formula, space group, case, functional, remark, result, experimental value
ordered Ge0.5Si2.5P4, Pm, -, PBE, -, E_form 0.03 eV atom⁻¹, -
2H-WSSe, P6_3mc, "atomically thin sheet, thickness 1 layer", LDA, -, harmonic mean of the directional hole effective masses 0.467 m_0, -
Ni, -, "(111) slab, t_film = 16.0 Å", CHGNet 0.3.0 (machine-learned potential), -, E_surf 1.72 J/m^2, Ni (Fm-3m): mean surface energy = 2.28 J/m² (solid-vapor surface)
Li3Ag, P63/mmc, "(0001) surface, 7.0 Å film", WC, -, work function Φ 3.09 eV, -
zinc-blende Sn0.5Ge0.5, -, "(110) slab, 4.4 Å thick hydrogen-passivated film", PBEsol, -, ionization potential (IP) 4.93 eV, -
CuAl, P-6m2, "(11-20) slab, t_film = 13.8 Å", r²SCAN, -, DOS within ~0.2 eV of EF 0.233 states/eV per atom, -
PbSbAsO6, P-31c, -, LDA, -, harmonic mean of the directional hole effective masses 0.646 m_0, -
In2SeS, R3m, "sheet, 4 layers", HSE06@PBE, doubtful, ionization potential (IP) 6.29 eV, -
T2-Al2MgC2, -, "Pb-for-Al substitution (PbAl), 1 out of 12", SevenNet-0+D3(BJ) (machine-learned potential), -, energy of substitution 4.33 eV, -
ordered Sn0.25Ge0.75Se, Pm-3m, -, rev-vdW-DF2, doubtful: the cell and its end members may not have kept one structure, mixing energy relative to SnSe and GeSe in the Fm-3m structure 24.27 meV/atom, -
TiZrHfN3, C2, "S-for-N substitution (SN) (site 3 of 3), 1 out of 15", SevenNet-0 (machine-learned potential), -, energy of substitution 1.70 eV, -
ordered Zr0.5Ti0.5SiO4, Pm, -, PBEsol, -, mean high-frequency relative permittivity 2.667; direction-averaged n(0) 1.633, -
Co6ZrSi2Ge4, P-6m2, -, PET-OMat-S (machine-learned potential), -, VRH shear modulus G 102.6 GPa; aggregate Young's modulus Y (VRH) 258.3 GPa; highest phonon frequency at q = 0 for the cell used in the calculation 392.8 cm⁻¹; mixing energy relative to ZrCo6Ge6 and ZrCo6Si6 in the P6/mmm structure -0.229 meV/atom; Poisson's ratio (Voigt–Reuss–Hill average) 0.258; polycrystalline longitudinal sound velocity 6.327 km/s, -
NbTiSr2O6, I4/m, "Y-for-Sr substitution (YSr), with 12.5% yttrium", BLYP, -, DOS within ~0.4 eV of EF 0.262 states/eV per atom, -
MgZnO2, P-4m2, "Cu substituting for Mg, under +2% of biaxial strain in the (001) plane, 1 in 8", PBE, -, total spin magnetic moment of the cell 1 Bohr magnetons; maximum atom-resolved spin moment 0.578 Bohr magnetons, -
InGa2As3, P1, "neutral Ga vacancy (site 3 of 4), 24-atom cell, from the pure elements", PET-OMat-S (machine-learned potential), -, formation energy 2.89 eV, -